{"compound": "bare Co(0001)", "system": "reaction HfCl4 → HfCl3* + Cl* at a full inhibitor layer of ethanol (bound by EtOH → C2H5O* + ½ H2; 5.4 per nm²), 1.47 nm² cell", "method": "r2SCAN+rVV10", "remark": "the inhibitors move aside, over an unknown barrier", "atoms-in-molecules (AIM) charge of the reacting Co atom at the transition state [e]": 0.13, "atoms-in-molecules (AIM) charge of the reacting Hf atom at the transition state [e]": 2.22, "atoms-in-molecules (AIM) charge of the reacting Cl atom at the transition state [e]": -0.62}